DFT results

[GGA-PBEsol] TiCoC₂ (P4/nmm): volume = 9.1 Å³ per atom